HSE06-D3(BJ)//r2SCAN+rVV10 predicts that the etch step (*NH)(*O)2SiF + HF(g) → (*NH)(*O)SiF2 + *OH (HF breaking the Si-O back bond; NH in place of one of the site's O neighbours) on hydroxylated α-cristobalite SiO2(101) (4.9 OH/nm², single silanols) (in-plane cell area of 1.63 nm²) (remark: r2SCAN+rVV10 missed its lab check on barriers) has an activation barrier relative to the adsorbed reactants of 1.57 eV, a barrier height relative to the separated reactants of 0.94 eV and an E_a (reverse) of 0.51 eV.
ωB97M-V//r2SCAN+rVV10 gives the etch step (*Si)SiCl3 + HF(g) + H2O(g) → *SiH + H2O(g) + SiCl3F(g) (HF breaking the last Si-Si back bond, with H2O as the proton's relay) on Si(111), with one H on each top Si atom (1.15 nm² cell) (remark: r2SCAN+rVV10 missed its lab check on barriers; a higher saddle may lie on the way; the saddle covers only a later part of the step) an activation barrier relative to the adsorbed state of 2.16 eV and a TS energy relative to separated reactants of 1.43 eV.